Simulation summary

| formula | symmetry | method | G0W0 quasiparticle lifetime of electrons 2 eV above the Fermi level [fs] | G₀W₀ IMFP for 2 eV electrons [nm] | G₀W₀ IMFP for 5 eV electrons [nm] | G0W0 hole lifetime at 2 eV [fs] | G0W0 hole inelastic mean free path at 2 eV [nm] |
|---|---|---|---|---|---|---|---|
| orthorhombic Ru2Si | No. 62 | G0W0 from r²SCAN | 4.6 | 1.6 | 1.1 | 3.4 | 0.8 |
| Pd2AgBi | Fm-3m | G0W0 from r²SCAN | 11.2 | 6.2 | 2.6 | 8.9 | 1.8 |
| cubic GaCu2Sr | No. 225 | G0W0 from r²SCAN | 8.3 | 8.5 | 1.4 | 10.1 | 2.2 |
| monoclinic Bi2Pd3Cs2 | No. 12 | G0W0 from r²SCAN | 8.1 | 3.2 | 0.9 | 3.7 | 0.5 |